Simulation summary

Calculations on Sn4P3 in R-3m, #166 with DFT (r2SCAN) yield a formation energy of -0.01 eV per atom.
Calculations on CuNbN2 in R-3m, #166 with DFT (r2SCAN) yield a formation energy of -0.58 eV per atom.